First-principles data

Cs2HgPo2 in P-1; HSE06; calculated bandgap 1.46 eV
Be2SSe in P-4m2, under biaxial strain of +1% in the (100) plane; HSE06; calculated bandgap 3.38 eV